{"compound": "TiV₆Fe₂", "space_group": "No. 12", "method": "DFT-r2SCAN", "dNN(V–Fe) [Å]": 2.48, "smallest vanadium–vanadium separation d_min [Å]": 2.51, "dNN(Ti–Fe) [Å]": 2.55}
{"compound": "Ba₂YSnO₆", "space_group": "No. 225", "method": "DFT-r2SCAN", "dNN(Sn–O) [Å]": 2.05, "dNN(Y–O) [Å]": 2.22, "dNN(Ba–O) [Å]": 3.02}
{"compound": "TiS₂I₂", "space_group": "No. 12", "method": "r²SCAN+rVV10", "smallest sulfur–sulfur separation d_min [Å]": 2.03, "dNN(Ti–S) [Å]": 2.45, "dNN(Ti–I) [Å]": 2.83}
{"compound": "Mn3Pd4Sn", "space_group": "I4/mmm", "method": "DFT-r2SCAN", "dNN(Mn–Pd) [Å]": 2.72, "dNN(Pd–Sn) [Å]": 2.79}
{"compound": "PaUO₅", "space_group": "No. 15", "method": "DFT-r2SCAN", "dNN(Pa–O) [Å]": 2.01, "dNN(U–O) [Å]": 2.10}
{"compound": "SrZnZr₂N₄", "space_group": "No. 63", "method": "DFT-r2SCAN", "dNN(Zn–N) [Å]": 1.97, "dNN(Zr–N) [Å]": 2.12, "dNN(Sr–N) [Å]": 2.54}
{"compound": "Rh₆SiB₃", "space_group": "No. 11", "method": "DFT-r2SCAN", "dNN(Rh–B) [Å]": 2.04, "dNN(Rh–Si) [Å]": 2.38}
{"compound": "KTlCO3", "space_group": "C2/c", "method": "DFT-r2SCAN", "dNN(C–O) [Å]": 1.29, "dNN(K–O) [Å]": 2.67, "dNN(Tl–O) [Å]": 2.76}
{"compound": "C₆H₁₈Mn₂O₁₆", "space_group": "No. 2", "method": "r²SCAN+U+rVV10", "dNN(H–O) [Å]": 0.97, "dNN(H–C) [Å]": 1.09, "dNN(C–O) [Å]": 1.24, "dNN(Mn–O) [Å]": 2.14}
{"compound": "B2 ScRh", "space_group": "No. 221", "method": "DFT-r2SCAN", "dNN(Sc–Rh) [Å]": 2.78}
{"compound": "GdAl3C3", "space_group": "P63/mmc", "method": "DFT-r2SCAN", "dNN(Al–C) [Å]": 1.98, "dNN(Gd–C) [Å]": 2.58}
{"compound": "Hf2CoNi", "space_group": "P4/mmm", "method": "DFT-r2SCAN", "dNN(Hf–Co) [Å]": 2.74, "dNN(Hf–Ni) [Å]": 2.74}
{"compound": "BaCaAu₂Zn₂", "space_group": "No. 164", "method": "DFT-r2SCAN", "dNN(Au–Zn) [Å]": 2.65, "dNN(Ca–Zn) [Å]": 3.12, "dNN(Ba–Au) [Å]": 3.57}
{"compound": "Ag₂CO₃", "space_group": "No. 15", "method": "DFT-r2SCAN", "dNN(C–O) [Å]": 1.28, "dNN(Ag–O) [Å]": 2.27}
{"compound": "Lu₂Ni₃P₄", "space_group": "No. 115", "method": "DFT-r2SCAN", "dNN(Ni–P) [Å]": 2.21, "dNN(Lu–P) [Å]": 2.87}
{"compound": "Na2MnFe2(PO4)3", "space_group": "C2/c", "method": "r²SCAN+U", "dNN(P–O) [Å]": 1.53, "dNN(Fe–O) [Å]": 1.96, "dNN(Mn–O) [Å]": 2.19, "dNN(Na–O) [Å]": 2.33}